Calculated properties

We ran PBEsol on FeIr3Ga2 (P4/mmm) and found that its frequency of the lowest Γ-point optical mode (negative values denote imaginary frequencies) is 63.62 1/cm.
When tetragonal intermetallic Y2NiIn (P4/mmm) is calculated with PBEsol, the frequency of the lowest Γ-point optical mode (negative values denote imaginary frequencies) is 93.67 1/cm.
When hexagonal intermetallic Y3CoAl3Sn2 (P-62m) is calculated with PBEsol, the frequency of the lowest Γ-point optical mode (negative values denote imaginary frequencies) is 108.1 1/cm.
We ran PET-OMat-S (machine-learned potential) on Ru2PtNiAl4 (R-3m) and found that its frequency of the lowest Γ-point optical mode (negative values denote imaginary frequencies) is 130.6 1/cm.
We ran PBEsol on rhombohedral ZrNb3C3 (zirconium niobium carbide) (R3m) and found that its frequency of the lowest Γ-point optical mode (negative values denote imaginary frequencies) is 72.02 1/cm.
We ran PBEsol on orthorhombic intermetallic IrNi5 (Amm2) and found that its frequency of the lowest Γ-point optical mode (negative values denote imaginary frequencies) is 106.3 1/cm.
We ran r2SCAN on Mn3Sb2 (R-3m) (remark: doubtful) and found that its frequency of the lowest Γ-point optical mode (negative values denote imaginary frequencies) is 54.90 1/cm.
We ran PET-OMat-S (machine-learned potential) on rhombohedral LaFe2Si (lanthanum iron silicide) (R3m) and found that its frequency of the lowest Γ-point optical mode (negative values denote imaginary frequencies) is 99.75 1/cm.
We ran PBEsol on hexagonal intermetallic Ca2Cu3Zn (P6_3/mmc) and found that its frequency of the lowest Γ-point optical mode (negative values denote imaginary frequencies) is 81.35 1/cm.
We ran MACE-MPA-0 (machine-learned potential) on orthorhombic ZrTiPt2Si2 (zirconium titanium platinum silicide) (Pmc2_1) and found that its frequency of the lowest Γ-point optical mode (negative values denote imaginary frequencies) is 81.61 1/cm.
When hexagonal intermetallic Co5Cu (P-6m2) is calculated with MACE-MPA-0 (machine-learned potential), the frequency of the lowest Γ-point optical mode (negative values denote imaginary frequencies) is 68.10 1/cm.
When monoclinic intermetallic ZrAg5 (C2/m) is calculated with EAM (force field), the frequency of the lowest Γ-point optical mode (negative values denote imaginary frequencies) is 60.16 1/cm.
We ran EAM (force field) on orthorhombic intermetallic TaW5Mo (Fmm2) and found that its frequency of the lowest Γ-point optical mode (negative values denote imaginary frequencies) is 50.78 1/cm.
We ran SevenNet-0 (machine-learned potential) on monoclinic Mg2TaN3 (magnesium tantalum nitride) (C2/c) and found that its frequency of the lowest Γ-point optical mode (negative values denote imaginary frequencies) is 98.75 1/cm.
When trigonal V2PdAgS4 (vanadium palladium silver sulfide) (P-3m1) is calculated with PET-OMat-S (machine-learned potential), the frequency of the lowest Γ-point optical mode (negative values denote imaginary frequencies) is 37.78 1/cm.
We ran SevenNet-0 (machine-learned potential) on tetragonal intermetallic Au5Cu4 (I4/mmm) and found that its frequency of the lowest Γ-point optical mode (negative values denote imaginary frequencies) is 39.54 1/cm.